First-principles data

Calculations on the PbSn₂SSe₂ (101̄0) surface (P3̄m1, #164) (thickness t = 14.5 Å) with PET-OMat-S (machine-learned potential) yield a surface energy per unit area of 0.24 J/m^2.